Simulation summary

Mo_3/Si(100)-(2×1) with each dimer capped by one OH and one H, all OH groups lying along one side of the row (lowest-energy structure found, surface reactions included) was studied in rev-vdW-DF2 (remark: the same calculation in r2SCAN+rVV10 missed its lab check; an atom lies within the surface; includes the cost of raising sunken adatoms to the surface; it reacts with the surface, and a lower structure may well be missing), where its energy per atom to break the cluster up completely into isolated adatoms on the surface equals 1.21 eV.
Within HSE06 on r²SCAN geometries, a Ga atom (bonded to 4 O; to 5 O without the defect; 3.57 Å from the defect) at interstitial H (charge +1; as a hydroxyl; nearest metals In at 2.6 Å, In at 2.6 Å, In at 2.9 Å, In at 3.2 Å and Ga at 3.4 Å) in a-In-Ga-O (cation ratio In:Ga = 2:1) (remark: such values missed their lab check; a learned potential made the glass) is found to have a ⁷¹Ga quadrupolar coupling constant C_Q of 24.8 MHz.
O at a vacancy trap on the Al sublattice of cobalt monoaluminide (Pm3̄m) was studied in r2SCAN (remark: not checked against measurements; run without spin, though r2SCAN would give the crystal moments; run without spin, though it lies lower with spin), where its log10 of the vacancy concentration per host atom required to trap 50% of the O at 100 °C equals -26.6, its log10 of the vacancy concentration per host atom required to trap 50% of the O at 400 °C equals -15.1 and its log10 of the vacancy concentration per host atom required to trap 50% of the O at 800 °C equals -9.8.
Within r2SCAN, a Ga atom (with a share of the trapped electrons; neighbours O at 1.86, 1.95 and 1.96 Å; H at 1.90 Å; nearest metal Ga at 2.48 Å; 1.52 Å from the defect) at an O vacancy holding one H (charge -1; as H on metal; the missing O was bonded to 3 Ga; nearest metals Ga at 1.5 Å, Ga at 1.7 Å, Ga at 2.1 Å, Ga at 3.2 Å and Ga at 3.4 Å) in a-Ga-Zn-O (cation ratio Ga:Zn = 5:1) (remark: not checked against measurements; a learned potential made the glass; metals trap two of the electrons, and in HSE06 such forms are almost never as stable as charge +1; without the cell's charged background, about 0.2 eV higher per unit of positive charge; with the core hole its sign may differ) is found to have an initial-state Ga 1s core-level binding energy shift relative to the Ga average in the defect-free film of -0.21 eV and an initial-state ΔBE(Ga 1s) vs. the same atom without the defect of -0.11 eV.
Within harmonic transition-state theory on optB88-vdW//rev-vdW-DF2, SiBrI* → SiBr* + I* on the Si-terminated C54-TiSi₂(111) surface (remark: the same calculation in rev-vdW-DF2 missed its lab check on barriers; no saddle, as the path falls straight to the products) is found to have a log10(kf/s⁻¹) at 200 °C of 8.7, a log10(kf/s⁻¹) at 300 °C of 9.4, a log10(kf/s⁻¹) at 400 °C of 10.0 and a 300 °C reverse rate constant per site at unit coverages, log10(k/s⁻¹) of 9.0.
Within RPBE on r²SCAN geometries, Cu-site Si at the energy barrier top for 1/2[11̄0] shear on (110) in copper (Fm3̄m) (remark: not checked against measurements) is found to have a ΔE_seg (site adjacent to the fault plane, nearest position, negative = segregation favored) of -0.243 eV.
The complex formed by a phosphorus substitutional on silicon and a phosphorus substitutional on silicon in β-trisilicon tetranitride (P6₃/m) (q = 0, point group Cs) was studied in r2SCAN, where its d_min(P–N) at the defect equals 1.540 angstrom and its net integrated spin magnetization equals 0 μ_B.
the gas-phase dissociative electron attachment e⁻ + MoOCl(NMe2) → MoO(NMe2) + Cl⁻ was studied in PBE0-D3(BJ)//ωB97X-D3(BJ) (remark: not checked against measurements; a ground state's spin is unsure), where its 0 K thermochemical limit for the reaction equals 0.90 eV.
TaPd (P4/nmm) was studied in r²SCAN + Boltzmann transport with electron-phonon scattering (remark: this method missed its lab check), where its electrical resistivity due to phonon scattering at 295 K, current along a equals 11.8 uOhm cm, its ρph along the c axis at 295 K equals 24.9 uOhm cm, its phonon-limited electrical resistivity at 295 K from the direction-averaged conductivity equals 14.3 uOhm cm and its λ_mfp at 295 K, from ρλ/ρe-ph equals 8.39 nm.
Al on C's site in 3C-SiC (F-43m) (charge +1, 2 unpaired electrons, no free-carrier scattering, 1e20 defects/cm³, 300 K, relaxation-time approximation) was studied in r²SCAN + T-matrix and Boltzmann transport (remark: this method missed its lab check on dopants that give free carriers; the defect's scattering is probably a little low; leaves out scattering by the defect's spin or reorientation; may not be converged in the phonon mesh; rough, as its electronic state depends on the k-points), where its phonon frequency at 50% cumulative lattice thermal conductivity equals 1.9 THz and its phonon mean-free-path threshold below which 50% of heat conduction occurs equals 3400 nm.
Within harmonic transition-state theory on r²SCAN+rVV10//rev-vdW-DF2, the reaction CH3NH* → CH2NH* + H* on Co/Si-terminated CoSi2(110) (remark: the same calculation in rev-vdW-DF2 missed its lab check on barriers) is found to have a log10(kf/s⁻¹) at 200 °C of 4.4, a log10(kf/s⁻¹) at 300 °C of 5.8, a log10(kf/s⁻¹) at 400 °C of 6.8 and a 300 °C reverse rate constant per site at unit coverages, log10(k/s⁻¹) of 8.2.
Within r²SCAN+rVV10 with PBEsol's Born charges and ε∞, Ca₃Sn₂O₇ (Cmc2₁) (remark: not checked against measurements) is found to have a low-frequency dielectric constant (at 0 K) of 13.6.
Within harmonic transition-state theory on optB88-vdW//rev-vdW-DF2, the reaction Ir(MeCp)(chd)* → Ir(chd)* + (MeCp)* on Ir(111) precovered with 5.0 O per nm² (1.61 nm² cell, chd: 1,3-cyclohexadiene) (remark: the same calculation in rev-vdW-DF2 missed its lab check on clean surfaces' barriers; the barrier may be too high, as the path starts above the reactants' lowest state; any barrier to entering the layer is left out; DFT didn't follow the whole path; may be too fast, as any rise to the separated fragments isn't counted) is found to have a log10 of the reactive sticking probability at 300 °C, assuming no blocking by the layer of 0.0.
the ionizing electron–Ru(C₂H₄)(CO)₂ collision in the gas phase that yields the Ru(CO)₂ cation, a neutral C₂H₄ fragment and 2 free electrons was studied in CCSD(T)//ωB97X-D3(BJ) (remark: not checked against measurements; a large triples correction), where its 0 K thermochemical limit for the reaction equals 9.16 eV.
An O atom (bonded to 3 Ga at 1.85 to 1.90 Å) (the lower in coupling of 2 such) in amorphous-phase Ga₂O₃ (pristine, quenched model 1) was studied in LAK on r²SCAN geometries (remark: such values missed their lab check; a learned potential made the glass), where its ¹⁷O quadrupole coupling constant (C_Q) equals 4.74 MHz.
Within optB88-vdW//rev-vdW-DF2, the reaction Si3H8* + Cl* → SiH3SiH2SiH2* + HCl* on Si-terminated IrSi(011) (axes b < a < c) (remark: the same calculation in rev-vdW-DF2 missed its lab check; only an estimate, as no saddle converged; further bonds break past the saddle) is found to have an activation energy relative to the separately adsorbed reactants of 0.56 eV.
the gas-phase reaction TaCl4(NEtMe) → TaCl4 + NEtMe was studied in a collision-limit estimate on r²SCAN-D4//PBE0-D3(BJ) (remark: not checked against measurements), where its log10 of the upper limit to the high-pressure-limit rate constant (s⁻¹) at 200 °C equals -12.8, its log10 of the upper limit to the high-pressure-limit rate constant (s⁻¹) at 300 °C equals -7.2 and its log10 of the upper limit to the high-pressure-limit rate constant (s⁻¹) at 400 °C equals -3.3.
Within HSE06 ΔSCF on r²SCAN+rVV10 geometries, a surface Hf atom (bonded to 7 O; 2.2 Å below the surface's top heavy atom; one of 2 alike) of HfO₂ (amorphous, bare surface) (remark: its lab check passed, but had no case like this; one small patch, and a learned potential made the glass; its calibration, in a metal, may not carry over; less sure for a transition metal in a compound) is found to have a binding energy Eb of the hafnium 4f7/2 level with respect to the vacuum level on a scale anchored to one measured peak of 22.03 eV.
Within ωB97M-V//r²SCAN+rVV10, the reaction Ge (adatom) + Al (top layer) → Ge (top layer) + Al (adatom) (incorporation of an adatom) on adsorbate-free AlN(101̄0) (1.23 nm² supercell) (remark: not checked against measurements) is found to have an incorporation energy, with negative values meaning that incorporation is favored of 1.07 eV.
Within PBEsol ΔSCF on HSE06 geometries, an added O atom (bonded to 1 C at 1.43 Å and 1 Si at 1.73 Å with an angle of 123°; 0.6 Å into the amorphous SiO2 from the interface at the C face (000-1) of 4H-SiC) at interstitial O (charge -2; 0.6 Å into the amorphous SiO2 from the interface at the C face (000-1) of 4H-SiC) in a stack of nitrided SiO2 on the polar faces of 4H-SiC (remark: atoms' shifts narrowly missed their lab check; one small model of the interface; a lower structure may be missing) is found to have a core-level shift (CLS) of O 1s from its mean binding energy inside the pristine (defect-free) amorphous SiO₂ of -2.35 eV, an initial-state contribution to the O 1s core-level shift relative to the mean line position inside defect-free amorphous SiO₂ of -1.22 eV and a screening contribution to the O 1s binding-energy shift with respect to the average inside the a-SiO₂ without the defect of -1.13 eV.
the gas-phase ion-pair formation e⁻ + AlF3(CO) → AlF2(CO)⁺ + F⁻ + e⁻ was studied in r²SCAN-D4//ωB97X-D3(BJ) (remark: not checked against measurements), where its 0 K thermochemical limit for the reaction equals 10.95 eV.
The etch step (*O)2Si(OH)2 + HCl(g) → (*O)SiCl(OH)2 + *OH (HCl breaking the Si-O back bond) on hydroxylated low-quartz SiO₂(0001) with 9.7 geminal Si-OH per nm² (1.44 nm² supercell) was studied in ωB97M-V//r²SCAN+rVV10 with a CCSD(T) cluster correction (remark: r2SCAN+rVV10 missed its lab check on barriers), where its activation energy Ea, referenced to the adsorbed state equals 1.85 eV, its ΔETS (relative to the separated reactants) equals 1.60 eV, its reverse activation energy equals 0.54 eV and its effective barrier, defined as the largest rise from any state to a later state equals 1.85 eV.
one Cu atom on a free-standing pristine PtSe₂ monolayer with the octahedral 1T structure (transition-state structure for through-plane migration across the sheet) was studied in r²SCAN+rVV10, where its distance from the sheet's mid-plane equals 0.00 angstrom, its QB(Cu) equals 0.47 e, its Cu magnetic moment (Hirshfeld) equals 0.01 μ_B, its net spin magnetization equals 1 μ_B, its d_min(Cu–Se) equals 2.25 angstrom and its d_min(Cu–Pt) equals 2.32 angstrom.
Within ωB97M-V//ωB97X-D3(BJ), the gas-phase dissociative electron attachment e⁻ + BMeCl2 → BCl2⁻ + CH3 (remark: not checked against measurements) is found to have a 0 K thermochemical limit for the reaction of 3.19 eV.